Computed values

crystal  space group  theory  mean atomic volume [Å^3/atom]
KLiZnSe2  I-4m2  SOGGA  22
MgBi4O8  P-1  r2SCAN+D3(BJ)-ATM  15